{"compound": "gas-phase reaction HfCl4 + SiH3OSiOSiH3 → Hf(SiCl(OSiH3)2)Cl3", "system": "second reactant: a molecular model of a twofold Si, which is a silylene; surface modeled: silica", "method": "ωB97X-D3(BJ)", "remark": "the new group bends back onto the metal, which a surface may not allow", "Mayer bond order (MBO) of the cleaved Hf–Cl bond in the product": 0.04, "Mayer bond index for the Hf-Si bond formed in the product": 0.81}